First-principles data

The (110) surface of IrRhZnAl [F-43m] (10.5 Å film) was studied in r2SCAN+SOC, where its near-Fermi-level density of states (DOS, window half-width ≈ 0.2 eV) equals 0.378 states/eV per atom. Within PBEsol, Mg₂La₃Ag [P4/mmm] is found to have a near-Fermi-level density of states (DOS, window half-width ≈ 0.2 eV) of 1.026 states/eV per atom, a modulus of rigidity (Hill average) of 18.22 GPa, an aggregate Young's modulus Y (VRH) of 47.74 GPa, a stiffness matrix element C11 of 55.17 GPa, a stiffness matrix element C12 of 40.73 GPa and a stiffness matrix element C13 of 35.27 GPa. Within vdW-DF2, Pd₆BBi₂ [Fm3̄m] (remark: doubtful) is found to have a near-Fermi-level density of states (DOS, window half-width ≈ 0.2 eV) of 0.457 states/eV per atom. Within r2SCAN, the (101) Ti₅MnRh₄ surface [P4/mmm] (film thickness 8.7 Å) (remark: doubtful) is found to have a near-Fermi-level density of states (DOS, window half-width ≈ 0.2 eV) of 0.673 states/eV per atom, a spin polarization around the Fermi energy of -5.34 % and a largest local magnetic moment (spin contribution) of 3.948 μB. Within optB88-vdW, the (110) V₅Mo surface [C2/m] (film thickness 11.0 Å) is found to have a near-Fermi-level density of states (DOS, window half-width ≈ 0.2 eV) of 1.484 states/eV per atom. the (110) Hf₂Zr₃C₂N₃ surface [I4/mmm] (film thickness 4.6 Å) was studied in HSE06, where its near-Fermi-level density of states (DOS, window half-width ≈ 0.2 eV) equals 0.329 states/eV per atom. A (101̄0) slab of ordered Ba₀.₅Sr₀.₅ (thickness of about 11 Å, with substitution of the outermost Ba by Eu) was studied in HSEsol, where its near-Fermi-level density of states (DOS, window half-width ≈ 0.2 eV) equals 1.041 states/eV per atom, its spin polarization around the Fermi energy equals 6.70 % and its largest local magnetic moment (spin contribution) equals 7.269 μB. Within r2SCAN+SOC, the (010) Ca₆PdAu₅ surface [Cmmm] (film thickness 22.6 Å) is found to have a near-Fermi-level density of states (DOS, window half-width ≈ 0.2 eV) of 0.609 states/eV per atom.